First-principles data

Task: estimate the HSE06@PBE result for a two-dimensional (2D) nanosheet of NbS2Br2 (P-1) (2L).
Answer: calculated band gap 2.47 eV

Q: What does LAK give for a two-dimensional (2D) nanosheet of MgSnBr6?
A: The ionization potential is 7.77 eV.

Q: What does PBE+D3(BJ) give for As substituting for S in Ga2CS (R3m) (1 in 7)?
A: The length of lattice vector a is 3.520 Å, the c-axis length is 18.49 Å, the mean dopant-site bond length (CN = 4) is 2.410 Å and the per-atom volume change ΔV/V_0 is 0.799 %.

Q: What does LDA give for the CoWP(010) surface (Pnma) (d_slab = 7.5 Å)?
A: The work function Φ is 5.10 eV.